Simulation summary

gaseous FeI2(CO), name: carbonyldiiodoiron by r²SCAN-D4//ωB97X-D3(BJ) (remark: not checked against measurements) → vertical ionization energy 8.49 eV, adiabatic ionization energy (the cation is rearranged) 8.81 eV, adiabatic electron affinity 3.10 eV